First-principles data

1. Au₃TaSSe₃ (space group R3m): PBEsol elastic constant C13 27.25 GPa, elastic constant C33 58.65 GPa, elastic constant C44 22.73 GPa, Poisson's ratio (Hill average) 0.283, longitudinal speed of sound in a polycrystal 2.757 km/s, transverse speed of sound in a polycrystal 1.516 km/s
2. CsYSnCl₆ (space group P312): mBEEF calculated band gap 4.33 eV